Simulation summary

| crystal | symmetry | system | functional | remark | result |
|---|---|---|---|---|---|
| TiSi (titanium monosilicide) | Pnma | (100)-oriented surface, FeB-type structure, axes b < c < a, 19.5 Å slab, relaxed in the 1×1 cell, cut between atomic planes 0.96 Å apart, with Ti outermost on both sides | DFT-r2SCAN | r2SCAN probably overstates the clean faces' magnetism | work function 2.87 eV |
| vanadium interstitial in amorphous Mo2C | - | largest interstitial voids as initial sites, relaxed, arithmetic mean over sites | PBEsol on r2SCAN geometries | not checked against measurements; a learned potential made the glass | solution energy (against bulk V) -0.03 eV |
| zinc-blende GaP | F-43m | Sn on P's site, charge 0, spin 1/2, about C1 symmetry, nucleus: Ga with 3 P at 2.33 to 2.34 Å and 1 Sn at 2.66 Å, 2.66 Å from the atom with the most spin | DD-PBE0 on HSE06 geometries | the isotropic part lacks core polarization | isotropic ⁶⁹Ga hyperfine coupling a 94.8 MHz; axial ⁶⁹Ga hyperfine coupling b (A∥ = a + 2b) 54.2 MHz |
| gaseous RuOF2 | - | name: difluorooxoruthenium | G0W0@ωB97X-D3(BJ)//ωB97X-D3(BJ) | not checked against measurements | binding energy of occupied level 7 (counted from the highest, with levels of like energy grouped) 16.7 eV; binding energy of occupied level 8 (counted from the highest, with levels of like energy grouped) 17.6 eV; binding energy of occupied level 9 (counted from the highest, with levels of like energy grouped) 17.6 eV; binding energy of occupied level 10 (counted from the highest, with levels of like energy grouped) 31.3 eV; binding energy of occupied level 11 (counted from the highest, with levels of like energy grouped) 35.8 eV |
| alpha-alumina | - | Y substitutional on Al next to a Zn substitutional on Al, charge +2, spin 3/2, about C1 symmetry, nucleus: O with 2 Al at 1.89 to 1.90 Å, 1 Zn at 2.05 Å and 1 Y at 2.12 Å, 2.61 Å from the atom with the most spin | r2SCAN on HSE06 geometries | the ground state is unsure; in a test radical the isotropic part was over 25% off the all-electron value | isotropic ¹⁷O hyperfine coupling a -20.9 MHz; axial ¹⁷O hyperfine coupling b (A∥ = a + 2b) -11.0 MHz |
| Be-substituted polar orthorhombic Hf0.5Zr0.5O2 with Be on 3.12% of cation sites and 1.56% of the O sites vacant to compensate it | - | 0% biaxially strained (001) film, disorder represented by a single Zr16Hf15BeO63 SQS, concerted polarization flip, polar and spacer layers exchanging roles | r2SCAN+rVV10 | this method missed its lab check; real films switch at far lower fields | intrinsic coercive field from the path's steepest slope (forward) 11.2 MV/cm; intrinsic coercive field from the path's steepest slope (backward) 10.4 MV/cm |
| LiF (lithium fluoride) | Fm-3m | (111)[11-2] shear loading, all other σij = 0 | DFT-r2SCAN | past the first instability in r2SCAN | strain normal to the plane (at 21% shear strain) 3.5 %; strain normal to the plane (at 24.5% shear strain) 4.6 %; strain normal to the plane (at 28% shear strain) 5.8 %; strain normal to the plane (at 31.5% shear strain) 7.0 %; strain normal to the plane (at 35% shear strain) 8.3 %; strain normal to the plane (at 38.5% shear strain) 9.5 % |
| InGaZnO4 quenched into the amorphous state at 270 K ps⁻¹ | - | O atom (neighbours Zn at 1.89 Å (which has 4 O), Zn at 1.90 Å (4 O), Zn at 1.99 Å (4 O), Zn at 2.10 Å (5 O)), melt-quench model no. 6, without defects, 1 eV smearing, energy calibration from the experimental ZnO peak position | r2SCAN with a full core hole | such values missed their lab check; a learned potential made the glass | onset of the O K-edge absorption (where the cross-section reaches 0.25 Mb) 532.07 eV; centroid of the O K-edge absorption (over 528 to 548 eV) 538.89 eV; peak energy of the O K-edge absorption (1st of 3 peaks) 534.0 eV; peak energy of the O K-edge absorption (2nd of 3 peaks) 536.1 eV; peak energy of the O K-edge absorption (3rd of 3 peaks) 543.3 eV |
| gas-phase reaction Ru(EtCp)(dmpd) + Si(NH2)4 → Ru(EtCp)(NH2) + Si(NH2)3(CH(C(CH2)(CH3))2) | - | second reactant: a molecular model of an amino group; surface modeled: silicon nitride; dmpd: 2,4-dimethylpentadienyl | transition-state theory with Eckart tunneling on PW6B95-D3(BJ)//ωB97X-D3(BJ) | not checked against measurements; another of the model's groups binds in the highest saddle, which may lie too low | log10 of the rate constant in cm³ molecule⁻¹ s⁻¹ (100 °C, high-pressure limit) -47.4; log10 of the rate constant in cm³ molecule⁻¹ s⁻¹ (200 °C, high-pressure limit) -39.4; log10 of the rate constant in cm³ molecule⁻¹ s⁻¹ (300 °C, high-pressure limit) -35.4; log10 of the rate constant in cm³ molecule⁻¹ s⁻¹ (400 °C, high-pressure limit) -32.6 |
| gaseous ZnCl(OtBu) | - | name: (tert-butoxo)chlorozinc | G0W0@ωB97X-D3(BJ)//ωB97X-D3(BJ) | - | binding energy of occupied level 1 (counted from the highest, with levels of like energy grouped) 10.0 eV |
| reaction Cu(hfac)(cod)* + H* → Cu(cod)* + Hhfac* on Al/Cu-terminated η2-CuAl(001) (axes b < c < a) | - | Hhfac: hexafluoroacetylacetone (enol), cod: 1,5-cyclooctadiene, hfac: hexafluoroacetylacetonate | RPBE//rev-vdW-DF2 | an adsorbed state has a lower form, perhaps behind a barrier; a lower path, on which other bonds change too, may exist; the path's real top is probably higher; probably too high; only an estimate, as no saddle converged | activation barrier from the separately adsorbed reactants 1.32 eV |
| zinc-blende Si0.5Ge0.5 | F-43m | interstitial O atom next to an interstitial O atom, an ordered alloy, charge 0, Cs symmetry, local vibrational mode: the 4th highest of 7, mainly a stretch of Ge-O | DFT-r2SCAN | - | isotope shift of the harmonic wavenumber (¹⁸O in place of ¹⁶O at both of the defect's O) -15.0 cm-1 |
| individual Cd atom on a free-standing 1H-MoSe2 membrane with a hole of one Mo atom and the six Se atoms bonded to it | - | - | HSE06+rVV10 on r2SCAN+rVV10 geometries | the same calculation in r2SCAN+rVV10 missed its lab check; the empty opening is metastable | binding energy (at its deepest site, against the free atom, positive if bound) 3.43 eV; energy relative to an adatom on the pristine sheet (at its deepest site) -3.17 eV |
| CH3CH2I* → C2H5* + I* on Ru(0001) at a MeCp precoverage of 1.9 nm⁻² | - | supercell area of 1.59 nm² | harmonic transition-state theory on optB88-vdW//rev-vdW-DF2 | the same calculation in rev-vdW-DF2 missed its lab check on clean surfaces' barriers; further bonds break past the saddle | log10 of the forward rate constant in s⁻¹ (200 °C) 12.3; log10 of the forward rate constant in s⁻¹ (300 °C) 12.4; log10 of the forward rate constant in s⁻¹ (400 °C) 12.4; log10 of the backward rate constant in s⁻¹ (300 °C, per site at unit coverages) -0.8 |
| GaN (gallium nitride) | - | Cd substitutional on Ga next to an interstitial Li atom, net charge 0 e | DFT-r2SCAN | such values missed their lab check | initial-state N 1s binding-energy shift from the perfect crystal (mean over 2 atoms 1.7 Å from the defect's centre) -0.31 eV; initial-state N 1s binding-energy shift from the perfect crystal (one atom 2.7 Å from the defect's centre) 0.21 eV; initial-state N 1s binding-energy shift from the perfect crystal (one atom 2.8 Å from the defect's centre) 0.28 eV; initial-state N 1s binding-energy shift from the perfect crystal (one atom 2.9 Å from the defect's centre) -0.61 eV; initial-state N 1s binding-energy shift from the perfect crystal (one atom 3.0 Å from the defect's centre) -0.52 eV; initial-state N 1s binding-energy shift from the perfect crystal (mean over 2 atoms 3.7 Å from the defect's centre) 0.14 eV |
| a-SiO2 with 4.1 OH/nm² | - | etch step (*O)2SiF2 + HF(g) → (*O)SiF3 + *OH (HF breaking the Si-O back bond), four-coordinate silicon site, initial bond distances 1.58 and 1.58 Å to fluorine, 1.59 and 1.61 Å to oxygen, 1.45 nm² cell | transition-state theory on RPBE//r2SCAN+rVV10 | r2SCAN+rVV10 missed its lab check on barriers; one patch of a glass that a learned potential made; one site of one small amorphous model; the surface is metastable, as it has a lower form | log10 of the rate constant of crossing the barrier in s⁻¹ (from the adsorbed state, 25 °C) -6.2; log10 of the rate constant of crossing the barrier in s⁻¹ (from the adsorbed state, 250 °C) 1.7; log10 of the rate constant of crossing the barrier in s⁻¹ (from the adsorbed state, 600 °C) 5.9 |